DFT results

[DFT-r2SCAN] diamond cubic Si in Fd-3m, B on Si's site next to interstitial Na, charge 0, C3v symmetry, local vibrational mode: the 2nd highest of 2, 2-fold degenerate (remark: less sure, as it changed much in a smaller cell): wave number within the harmonic approximation = 532 1/cm